First-principles data

formula, system, functional, remark, result
V(001)/wz-Al0.67Sc0.33N(0001)/V(001) heterostructure under short-circuit conditions, "8 cation planes thick, ordered alloy with zigzag chains of the rarer cation, bcc V strained to fit the film, single domain", r²SCAN+rVV10, "this method missed its lab check; the electrode is strained by up to 5.4%; an interface reacted; a band edge is near the Fermi level in r2SCAN+rVV10, so carriers may spill into the film; includes any change in the interface's bonding", electron barrier change ΔΦn upon polarization switching (away from the electrode minus toward it) 0.82 eV; thick-film-scaled ΔΦB for electrons (P away from electrode − P toward electrode) 0.88 eV; effective charge-screening length l_eff 0.036 Å
"MoOCl4/monolayer MoS2, freestanding", "not dissociated, surface concentration 0.72E14 cm-2", HSE06-D3//r²SCAN+rVV10, "not checked against measurements; the gap nearly closes, so it's sensitive to the cell and method", adsorbate binding energy Eb (more negative = stronger binding) -0.91 eV